Computed values

- a free-standing (101) film of 16 cation layers cut from polar orthorhombic (Pca21) ZrO2, polar axis c, bare, faces named by its polarization as cut: r2SCAN+rVV10 (remark: not checked against measurements; the film left that phase as it relaxed, and what it became depends on the search) average bond length d_avg of O coordinated to 2 metal atoms at the surface with negative polarization charge 2.03 Å, mean net atomic charge from Bader analysis for oxygen bonded to 2 cations on the face at the negative end of the polarisation -1.26 e, average bond length d_avg of O coordinated to 3 metal atoms at the surface with negative polarization charge 2.12 Å, mean net atomic charge from Bader analysis for oxygen bonded to 3 cations on the face at the negative end of the polarisation -1.32 e
- t-HfO2 (101) slab in vacuum (P42/nmc, 5 cation layers), top and bottom surfaces each with 4 H2O added per 45 Å², Miller indices of the 3.6 × 3.6 × 5.2 Å cell: r2SCAN+rVV10 (remark: not checked against measurements; it may have no barrier to the lower form; some molecules are loosely bound and turn easily; sensitive to the arrangement of H; only metastable) average bond length d_avg of O coordinated to 2 metal atoms at the surface with lower E_vac 2.03 Å, average net charge from Bader partitioning for oxygen bonded to 2 cations at the surface with the lower vacuum energy level -1.30 e, average bond length d_avg of O coordinated to 3 metal atoms at the surface with lower E_vac 2.11 Å, average net charge from Bader partitioning for oxygen bonded to 3 cations at the surface with the lower vacuum energy level -1.32 e, average bond length d_avg of O coordinated to 4 metal atoms at the surface with lower E_vac 2.18 Å, average net charge from Bader partitioning for oxygen bonded to 4 cations at the surface with the lower vacuum energy level -1.33 e
- free-standing Hf0.5Zr0.5O2 slab (parent phase: polar orthorhombic Pca21, orientation: (001), cation layers: 5), polarization axis c, Hf/Zr/Hf/Zr plane sequence, bare slab, positive and negative faces refer to the as-cut polarization: r2SCAN+rVV10 (remark: not checked against measurements; the film left that phase as it relaxed, and what it became depends on the search) average bond length d_avg of O coordinated to 2 metal atoms at the surface with negative polarization charge 2.02 Å, mean net atomic charge from Bader analysis for oxygen bonded to 2 cations on the face at the negative end of the polarisation -1.27 e, average bond length d_avg of O coordinated to 3 metal atoms at the surface with negative polarization charge 2.09 Å, mean net atomic charge from Bader analysis for oxygen bonded to 3 cations on the face at the negative end of the polarisation -1.32 e
- freestanding (100)-oriented brookite (Pbca) TiO2 film 3 cation layers thick, pristine surface, indexed using lattice parameters 9.2, 5.4 and 5.1 Å: r2SCAN+rVV10 (remark: not checked against measurements) avg. O bond length (O CN = 2, higher-E_vac side) 1.82 Å, mean Bader charge on O atoms coordinated to 2 cations on the higher-vacuum-level face -1.04 e, avg. O bond length (O CN = 3, higher-E_vac side) 1.96 Å, mean Bader charge on O atoms coordinated to 3 cations on the higher-vacuum-level face -1.17 e